monoclinic Pt3Si
functional: HISS
electronic density of states near the Fermi level (within about 0.2 eV): 0.125 states/eV per atom

Sc3Pd2In3 (P-62m)
functional: HISS
electronic density of states near the Fermi level (within about 0.2 eV): 0.445 states/eV per atom

L12 TiIr3(311) (Pm-3m), 4.6-Å-thick slab
functional: r²SCAN+SOC
electronic density of states near the Fermi level (within about 0.2 eV): 1.031 states/eV per atom

VMo2(001) (C2/m), 13.1-Å-thick slab
functional: DFT (LDA)
electronic density of states near the Fermi level (within about 0.2 eV): 0.714 states/eV per atom

SrPt2CuSi2 (P-3m1)
functional: DFT-PBEsol
electronic density of states near the Fermi level (within about 0.2 eV): 0.357 states/eV per atom

Sc2Pt2Ga, (100) film, about 8 Å thick (on the ordered crystal's own axes), with Sn for the outermost Ga
functional: hybrid DFT (HSE06)
electronic density of states near the Fermi level (within about 0.2 eV): 0.425 states/eV per atom

Fe2Co2PtNi (P-3m1)
functional: HISS
electronic density of states near the Fermi level (within about 0.2 eV): 0.214 states/eV per atom
spin polarization P close to the Fermi level: -5.06 %
maximum local spin moment: 3.424 μ_B

ScIr2Ga4 (R-3m)
functional: TASK
electronic density of states near the Fermi level (within about 0.2 eV): 0.385 states/eV per atom

V6Mo2Mn (C2/m)
functional: DFT-PBEsol
electronic density of states near the Fermi level (within about 0.2 eV): 0.963 states/eV per atom
Hill-averaged shear modulus GH: 62.96 GPa
modulus of elasticity (Hill average): 172.9 GPa
νH: 0.374
polycrystalline longitudinal elastic wave velocity vl: 6.328 km s⁻¹
transverse elastic wave velocity in the polycrystal: 2.842 km s⁻¹

CeSn (P63/mmc)
functional: DFT (r2SCAN)
remark: doubtful
electronic density of states near the Fermi level (within about 0.2 eV): 4.620 states/eV per atom

CaAg3Ga3(010) (P2_1/m), 8.7-Å-thick slab
functional: OFR2
electronic density of states near the Fermi level (within about 0.2 eV): 0.424 states/eV per atom

VNiGe(010) (Pnma), 5.4-Å-thick slab
functional: DFT-PBEsol
remark: doubtful
electronic density of states near the Fermi level (within about 0.2 eV): 1.007 states/eV per atom
spin polarization P close to the Fermi level: 5.93 %
maximum local spin moment: 1.453 μ_B

LuAu4(101) (I4/m), 10.5-Å-thick slab
functional: BLYP
electronic density of states near the Fermi level (within about 0.2 eV): 0.363 states/eV per atom

MoMnIrSi(110) (F-43m), 4.2-Å-thick slab
functional: DFT-PBEsol
remark: doubtful
electronic density of states near the Fermi level (within about 0.2 eV): 0.726 states/eV per atom
spin polarization P close to the Fermi level: 5.01 %
maximum local spin moment: 3.056 μ_B

HfTi2N2(100) (Immm), 4.6-Å-thick slab
functional: hybrid DFT (HSE06)
electronic density of states near the Fermi level (within about 0.2 eV): 0.487 states/eV per atom

Ca4PdIn(001) (C2/c), 8.4-Å-thick slab
functional: DFT (r2SCAN)
electronic density of states near the Fermi level (within about 0.2 eV): 0.610 states/eV per atom

Hf2MnIn(110) (P4/mmm), 6.6-Å-thick slab
functional: v2-sregTM
electronic density of states near the Fermi level (within about 0.2 eV): 0.820 states/eV per atom

AgCu2, (11-20) film, about 8 Å thick ({211} on the underlying cubic axes)
functional: DFT-PBEsol
electronic density of states near the Fermi level (within about 0.2 eV): 0.288 states/eV per atom

Ta5VMo4 (P4/mmm)
functional: WC
electronic density of states near the Fermi level (within about 0.2 eV): 0.889 states/eV per atom

CaZnPb(11-20) (P6_3mc), 11.8-Å-thick slab
functional: DFT (r2SCAN)
electronic density of states near the Fermi level (within about 0.2 eV): 0.149 states/eV per atom

Rh3In4(10-11) (R-3m), 11.5-Å-thick slab
functional: SCAN+rVV10
electronic density of states near the Fermi level (within about 0.2 eV): 0.596 states/eV per atom

Heusler UNi2Sn(110), 9.0-Å-thick slab
functional: DFT-PBEsol
electronic density of states near the Fermi level (within about 0.2 eV): 1.831 states/eV per atom
spin polarization P close to the Fermi level: 59.63 %
maximum local spin moment: 1.818 μ_B

Sr2AuIn3(010) (Cm), 9.7-Å-thick slab
functional: PBEsol+D3(BJ)
electronic density of states near the Fermi level (within about 0.2 eV): 0.611 states/eV per atom

MnFe2Ni3(100) (C2/m), 11.1-Å-thick slab
functional: DFT (r2SCAN)
electronic density of states near the Fermi level (within about 0.2 eV): 0.857 states/eV per atom
spin polarization P close to the Fermi level: -65.40 %
maximum local spin moment: 3.692 μ_B

Pd2Al, film, in (001) orientation,, ~15 Å thick, outermost Pd replaced by Ag
functional: hybrid DFT (HSE06)
remark: doubtful
electronic density of states near the Fermi level (within about 0.2 eV): 0.270 states/eV per atom

Ta3Al2(100) (P4/mbm), 10.4-Å-thick slab
functional: DFT (r2SCAN)
electronic density of states near the Fermi level (within about 0.2 eV): 0.649 states/eV per atom

SrPdAuAs2, film, in (100) orientation,, with a thickness of about 9 Å, orientation given in the ordered crystal's own axes
functional: DFT-PBEsol
electronic density of states near the Fermi level (within about 0.2 eV): 0.406 states/eV per atom

Sr4Ca3 (I4/mmm)
functional: DFT (r2SCAN)
electronic density of states near the Fermi level (within about 0.2 eV): 1.464 states/eV per atom

AgSb2Te4 (R-3m), 2D form, layer number N = 1
functional: r²SCAN+D3(BJ)
electronic density of states near the Fermi level (within about 0.2 eV): 0.418 states/eV per atom

Hf3Zr2C2N3(110) (I4mm), 4.6-Å-thick slab
functional: DFT (r2SCAN)
electronic density of states near the Fermi level (within about 0.2 eV): 0.397 states/eV per atom

Ti3Sn, film, in (110) orientation,, ~10 Å thick, outermost Sn replaced by In
functional: DFT (LDA)
electronic density of states near the Fermi level (within about 0.2 eV): 1.467 states/eV per atom
spin polarization P close to the Fermi level: 5.95 %
maximum local spin moment: 0.485 μ_B

HfZrVS6 (Cm), 2D form, 2-layer stack
functional: rVV10
electronic density of states near the Fermi level (within about 0.2 eV): 0.439 states/eV per atom
spin polarization P close to the Fermi level: 99.42 %
maximum local spin moment: 1.021 μ_B